Calculated properties

CoPTe in Pca21
functional: r²SCAN
nearest neighbours (Co–P): 2.29 Å
nearest neighbours (P–Te): 2.50 Å

C10H8Cl2N8Zn in Cc
functional: r2SCAN+rVV10
nearest neighbours (N–H): 1.06 Å
nearest neighbours (C–H): 1.08 Å
nearest neighbours (C–N): 1.33 Å
nearest neighbours (Zn–N): 2.02 Å
nearest neighbours (Zn–Cl): 2.22 Å